Within DFT-HSE06, PbCd2SeTe2 (Cm) is found to have a computed band gap Eg of 1.93 eV.
Within DFT-r2SCAN, CoRhF6 (R-3) (remark: doubtful: the run may have ended in a false, metastable or unconverged electronic or spin state) is found to have a min. optical phonon freq. at Γ (imag. as negative) of -458.4 cm⁻¹.